DFT results

Crystal & Space group & System & Functional & Result \\
\hline
Au$_4$In$_7$Bi & #38 & +1.6% biaxial strain in the (100) plane & GGA-PBE & length of lattice vector a 4.672 angstrom; lattice parameter b 9.734 angstrom; length of lattice vector c 13.63 angstrom; calculated density 9.647 g/cm3; avg. NN distance r$_{NN}$ 2.895 angstrom; minimum distance from In to its nearest neighbors 2.870 angstrom \\
LaIn$_2$Sn & #123 & +1% biaxial strain in the (110) plane & GGA-PBE & length of lattice vector a 4.739 angstrom; length of lattice vector c 4.991 angstrom; calculated density 7.220 g/cm3; avg. NN distance r$_{NN}$ 3.322 angstrom; minimum distance from La to its nearest neighbors 3.322 angstrom; maximum distance from La to its first-shell neighbors 3.441 angstrom \\
ScMn$_2$Al$_9$ & #191 & - & GGA-PBE & length of lattice vector a 8.591 angstrom; length of lattice vector c 2.969 angstrom \\
InGa$_2$AlSb$_4$ & #160 & +3% biaxial strain in the (0001) plane & r²SCAN & length of lattice vector a 4.552 angstrom; length of lattice vector c 42.78 angstrom; calculated density 4.986 g/cm3; avg. NN distance r$_{NN}$ 2.697 angstrom; minimum distance from Al to its nearest neighbors 2.670 angstrom; maximum distance from Al to its first-shell neighbors 2.749 angstrom \\
Bi$_2$VO$_5$ & #36 & - & PBE+U & length of lattice vector a 15.84 angstrom; lattice parameter b 5.731 angstrom; length of lattice vector c 5.656 angstrom \\
HfZrO4 & P-4m2 & at 4 GPa & GGA-PBEsol & length of lattice vector a 3.551 angstrom; length of lattice vector c 5.107 angstrom; calculated density 8.606 g/cm3; avg. NN distance r$_{NN}$ 2.066 angstrom; minimum distance from O to its nearest neighbors 2.060 angstrom; maximum distance from O to its first-shell neighbors 2.072 angstrom \\
Ta$_2$NS & #38 & +2.4% uniaxial strain along [010] & GGA-PBEsol & length of lattice vector a 5.926 angstrom; lattice parameter b 9.379 angstrom; length of lattice vector c 6.010 angstrom; calculated density 12.17 g/cm3; avg. NN distance r$_{NN}$ 2.161 angstrom; minimum distance from N to its nearest neighbors 1.973 angstrom \\
ordered Cd$_{0.5}$Hg$_{0.5}$O & #123 & +1.6% biaxial strain in the (001) plane & GGA-PBE & length of lattice vector a 3.492 angstrom; length of lattice vector c 4.731 angstrom; calculated density 9.933 g/cm3; avg. NN distance r$_{NN}$ 2.365 angstrom; minimum distance from O to its nearest neighbors 2.365 angstrom; maximum distance from O to its first-shell neighbors 2.469 angstrom \\
HfZrTi2O8 & Pmm2 & - & GGA-PBEsol & length of lattice vector a 3.475 angstrom; lattice parameter b 6.945 angstrom; length of lattice vector c 5.135 angstrom; calculated density 6.612 g/cm3; avg. NN distance r$_{NN}$ 1.979 angstrom \\
Be2NiZnAl2 & Pm & at 12 GPa & GGA-PBE & length of lattice vector a 5.367 angstrom; lattice parameter b 4.702 angstrom; length of lattice vector c 6.204 angstrom; calculated density 4.544 g/cm3; avg. NN distance r$_{NN}$ 2.216 angstrom \\
In$_2$GeSiO$_7$ & #8 & -3% uniaxial strain along [100] & GGA-PBEsol & length of lattice vector a 6.402 angstrom; lattice parameter b 8.869 angstrom; length of lattice vector c 4.883 angstrom; calculated density 5.405 g/cm3; avg. NN distance r$_{NN}$ 1.765 angstrom; minimum distance from In to its nearest neighbors 2.085 angstrom \\
TiSi$_2$O$_6$ & #21 & at 12 GPa & GGA-PBE & length of lattice vector a 5.015 angstrom; lattice parameter b 8.925 angstrom; length of lattice vector c 5.785 angstrom; calculated density 2.566 g/cm3; avg. NN distance r$_{NN}$ 1.616 angstrom; average nearest-neighbor distance at the 4-coordinate Ti site 1.777 angstrom \\